With r2SCAN+D3(BJ), we obtain for Sn3TeSe8 in R-3m a unit-cell parameter a of 7.702 Å, a cell length c of 18.88 Å, a D_calc of 5.729 g/cm³, a ⟨dNN⟩ of 2.723 Å, a shortest Sn nearest-neighbour distance of 2.715 Å and a longest Sn bond length in the first coordination shell of 2.718 Å. Calculations on CrF₆Y in R3̄, No. 148 with r²SCAN (remark: doubtful: two programs disagree under PBEsol) yield a unit-cell parameter a of 5.760 Å and a cell length c of 14.11 Å. With r²SCAN, we obtain for GeSiC2 in P-4m2 (+1% biaxial strain in the (001) plane) a unit-cell parameter a of 3.188 Å, a cell length c of 4.427 Å, a D_calc of 4.604 g/cm³, a ⟨dNN⟩ of 1.923 Å, a shortest Ge nearest-neighbour distance of 1.977 Å and a longest Ge bond length in the first coordination shell of 1.977 Å. With r²SCAN, we obtain for K₄Sb₂Zn in R3̄m, No. 166 a unit-cell parameter a of 6.002 Å, a cell length c of 28.83 Å, a D_calc of 2.578 g/cm³ and a ⟨dNN⟩ of 3.110 Å.